First-principles data

| Compound | Symmetry | Case | Method | Structural energy difference relative to the P3m1 form [meV atom⁻¹] |
|---|---|---|---|---|
| 2H-silicon carbide | P6_3mc | wurtzite input cell | PBE | 3.17 |